First-principles data

hexagonal ditantalum nitride (P-31m), titanium dissolved at low concentration by r²SCAN -> enthalpy of solution of Ti substituting for Ta -1.29 eV, E_sol(Ti_Ta) at the solubility limit -0.08 eV, misfit volume of substitutional titanium on the tantalum sublattice -1.7 Å^3